Calculated properties

compound	space group	case	functional	result
Zr2Ta2NbFe	C2/m, monoclinic	-	BLYP	calculated energy band gap 0.00 eV
C5H8Te3	C2/c, monoclinic	under an applied pressure of 4 GPa	HSE06+D3	unit cell dimension a 10.88 Å; b lattice parameter 8.150 Å; lattice constant c 8.965 Å; calculated density 3.887 g/cm³; mean distance to the closest neighbouring atom 1.323 Å; shortest bond length from Te to its first coordination sphere 2.014 Å
CoNi3Ag2	P3m1, trigonal	-	PBEsol+DMFT	maximum long-time d-shell magnetic moment in the paramagnetic phase 1.284 μ_B; maximum short-time (τ = 0) d-shell moment 1.770 μ_B; quasiparticle mass renormalization 2.852
IrI3	C2/m	-	hybrid DFT (HSE06)	calculated min. direct gap 2.250 eV